Simulation summary

Fe4Co3 (R-3m), (0001) surface, 17.0 Å film by HSE → work function 3.96 eV
V5MnRu4 (P4/mmm), (101) surface, t_film = 11.5 Å by GGA-PBEsol → work function 4.07 eV
Sc2NiAs (Amm2), (010) surface, t_film = 5.5 Å by BEEF-vdW → work function 3.99 eV
BaZn2AsSb (P4/nmm), (100) surface, t_film = 7.3 Å by r²SCAN+SOC → work function 3.67 eV
VWRu (P4/nmm), (100) surface, t_film = 4.5 Å by GGA-PBEsol → work function 4.13 eV
Mg3Y3AgZn2 (P-62m), (10-10) surface, t_film = 12.9 Å by r²SCAN → work function 3.09 eV
KRuPb2O6 (P21/c), (010) surface, t_film = 9.4 Å by GGA-PBEsol → work function 4.97 eV
BaIrAs2, (001) thin film, film thickness ~11 Å, plane indexed on the ordered lattice, Ni replacing the outermost Ir atoms by HSE → work function 3.41 eV
Ta2Pt4Ni3 (C2/m), (001) surface, t_film = 7.5 Å by HISS → work function 4.84 eV
Pt2NiCuAl6 (Cm), (010) surface, t_film = 8.3 Å by HSE → work function 4.73 eV
Hf2ZrC3 (I4/mmm), (110) surface, 9.3 Å film by rMS-RPBEl → work function 3.71 eV
TaCo (P63/mmc), (10-10) surface, t_film = 8.6 Å by r²SCAN → work function 4.50 eV